{"compound": "C₂H₃AuClN", "space_group": "P2₁/m", "system": "external pressure of 1 GPa", "method": "r²SCAN+D3(BJ)", "lowest optical phonon at the zone centre (negative if imaginary) [cm⁻¹]": 27.55}
{"compound": "C10HgMn2O10", "space_group": "P-1", "system": "+4.5% biaxial strain in the (010) plane", "method": "r²SCAN+rVV10", "lowest optical phonon at the zone centre (negative if imaginary) [cm⁻¹]": 43.23}
{"compound": "W₂Sr₂N₅", "space_group": "C2/m", "method": "PET-OMAD-S (machine-learned potential)", "lowest optical phonon at the zone centre (negative if imaginary) [cm⁻¹]": -58.93}
{"compound": "BiCa₃ClBr₂", "space_group": "P4/mmm", "method": "SevenNet-0+D3(BJ) (machine-learned potential)", "lowest optical phonon at the zone centre (negative if imaginary) [cm⁻¹]": -34.66}
{"compound": "Co₂Ta₃", "space_group": "I4/mmm", "method": "EAM (force field)", "lowest optical phonon at the zone centre (negative if imaginary) [cm⁻¹]": 83.94}
{"compound": "MoNi3", "space_group": "Pm-3n", "method": "EAM (force field)", "lowest optical phonon at the zone centre (negative if imaginary) [cm⁻¹]": 75.36}
{"compound": "YPd2Pb2", "space_group": "I4/mmm", "method": "PET-MAD-S 1.6 (machine-learned potential)", "remark": "doubtful: it relaxed to a cell whose proportions differ from the given one's by over 8%", "lowest optical phonon at the zone centre (negative if imaginary) [cm⁻¹]": -31.54}
{"compound": "Co₂ZrLaGe₂", "space_group": "P3̄m1", "method": "MACE-MPA-0 (machine-learned potential)", "lowest optical phonon at the zone centre (negative if imaginary) [cm⁻¹]": 91.51}
{"compound": "TiLiNO", "space_group": "Pmmn", "method": "DFT (PBEsol)", "lowest optical phonon at the zone centre (negative if imaginary) [cm⁻¹]": 117.3}
{"compound": "C₁₈H₁₂ClN₃O₃", "space_group": "P1̄", "system": "external pressure of 2 GPa", "method": "rVV10", "lowest optical phonon at the zone centre (negative if imaginary) [cm⁻¹]": 24.35}
{"compound": "CuCa₃N₂O", "space_group": "P4/mmm", "method": "SevenNet-l3i5 (machine-learned potential)", "lowest optical phonon at the zone centre (negative if imaginary) [cm⁻¹]": 120.1}
{"compound": "AuFe₄GeC₂", "space_group": "P6̄m2", "method": "DFT (r2SCAN)", "lowest optical phonon at the zone centre (negative if imaginary) [cm⁻¹]": 40.74}